hydroxylated monoclinic HfO2(-111), with 2.3 terminal OH and 2.3 bridging OH per nm², band of the Hf-Cl stretch of Cl bonded to Hf (one mode per cell) at the reacting site before the step (O)2HfCl2* + H2O → (O)2HfCl(OH)* + HCl (earlier: HfCl4 binds at O-H and loses Cl as HCl, then the grafted group loses Cl as HCl to another O-H), 1.3 nm² cell
functional: rev-vdW-DF2
remark: such values missed their lab check in r2SCAN+rVV10
wave number (harmonic): 363 1/cm

beta-Ga2O3 [C2/m], V(Ga), on the Ga site with 4 O neighbours at a mean 1.84 Å, net spin 1 μB at charge -2 and 0 μB at charge -3, in a metastable form at charge -3
functional: HISS
remark: one charge is never the lowest (negative U); an unsure charge correction; the host also self-traps holes; such values missed their lab check
PL FWHM (0 K, hole capture, initial charge -3): 0.60 eV

tetragonal SrTiO3 [I4/mcm], V(Sr)-H(i) complex, charge -1, atom: Sr with 12 O at 2.67 to 2.86 Å, 3.9 Å from the defect
functional: r2SCAN ΔSCF
remark: such values missed their lab check, which had only other elements
Sr 3d BE shift vs. pristine crystal: 0.09 eV
initial-state contribution to the Sr 3d core-level shift relative to the perfect crystal: 0.09 eV
core-hole screening component of the strontium 3d XPS chemical shift vs. the defect-free crystal: 0.00 eV

Al3Sc [Pm-3m], free-standing 4.01 nm thick (111) film, 17 atomic layers, 300 K, current along [1-21]
functional: r²SCAN
remark: not checked against measurements
ballistic electrical conductance per unit width with a rigid -0.2 eV shift of the Fermi level: 21.1 G₀/nm
ballistic electrical conductance per unit width with a rigid -0.1 eV shift of the Fermi level: 20.9 G₀/nm
ballistic electrical conductance per unit width with a rigid +0.1 eV shift of the Fermi level: 19.2 G₀/nm
ballistic electrical conductance per unit width with a rigid +0.2 eV shift of the Fermi level: 18.6 G₀/nm

elementary step Rh(CH2CHCH2)3* → Rh(CH2CHCH2)2(CH2CHCH)* + H* on NH-covered Rh(111) with 5.7 preadsorbed NH per nm², 1.57 nm² cell
functional: r2SCAN+rVV10//rev-vdW-DF2
remark: the same calculation in rev-vdW-DF2 missed its lab check on clean surfaces' barriers; the barrier may be too low, as DFT didn't follow the whole path; DFT didn't follow the whole path; the slab's lower magnetic state isn't used
activation barrier relative to the adsorbed reactant: 0.68 eV

bare amorphous InGaZnO4, C atom (bonded to 2 H, C and Al; C-C 1.54 Å, C-Al 1.95 Å) of intact adsorbed AlEt3, coverage 0.86 per nm²
functional: r2SCAN ΔSCF on r2SCAN+rVV10 geometries
remark: not checked against measurements; one small patch, and a learned potential made the glass; at best metastable, as a reacted form is lower
C 1s BE shift from C bound to 2 H, C and Al in gas-phase TEAl: -0.48 eV
initial-state part of the C 1s shift (relative to C bonded to 2 H, C and Al in gaseous AlEt3): 0.47 eV
final-state (screening) part of the C 1s shift (relative to C bonded to 2 H, C and Al in gaseous AlEt3): -0.95 eV

the reaction CH3N(C)CH2C* → CH3N(C)CHC* + H* on Ni(111)
functional: RPBE//rev-vdW-DF2
remark: not checked against measurements
reaction energy at infinite separation of the adsorbed species: 0.07 eV

zeta-Nb2O5, C(O), on the 8f site with 2 Nb neighbours at a mean 1.94 Å
functional: DD-RSH-CAM
(+1/−2) charge transition level above the VBM: 3.95 eV
(+1/−2) charge transition level below the CBM: 1.02 eV